Computed values

CuGeAsSe(11-20) (space group R3m), d_slab = 3.9 Å by vdW-DF2 (remark: doubtful: it includes the strain energy of another functional's geometry) -> surface energy per unit area 0.36 J/m²
CdZn4Te5 (space group Cm), (010) surface, 8.7 Å film by sX-LDA -> calculated smallest valence-to-conduction band gap at the same k-point 2.278 eV
SnNi2Se2S (space group C2/m) by rev-vdW-DF2 -> electronic density of states near the Fermi level (within about 0.4 eV) 0.540 states/eV per atom
ZnCuY2As2O2 (space group P-4m2), point defect Cu_Y^{0}, simulation box of 32 atoms by DFT-r2SCAN -> average outward movement of the atoms coordinating the defect site 0.022 Å, largest atomic shift in the host crystal 0.045 Å